DFT results

With r2SCAN, we obtain for a F interstitial defect next to Mg substituting for Ga in wurtzite GaN (space group P6₃mc) (q = 0) a q_Bader(N) for one atom 2.0 Å from the defect center of -1.69 e, an average Bader charge of 2 N atoms 2.3 Å from the defect center (lower-valued of 2 types at that distance) of -1.73 e, a Bader charge of one N atom 2.3 Å from the defect center (higher value of the 2 types at that distance) of -0.81 e, a q_Bader(Ga) for one atom 3.0 Å from the defect center of 1.62 e, a q_Bader(Ga) for one atom 3.2 Å from the defect center of 1.65 e and a ⟨q_Bader⟩ over 3 Ga atoms at 3.3 Å from the defect centre of 1.61 e.